Calculated properties

crystal  space group  functional  quadrupole coupling size (Sb) [MHz]  highest NQR line (Sb) [MHz]
CrSbS2  Pc  r2SCAN+rVV10  450  135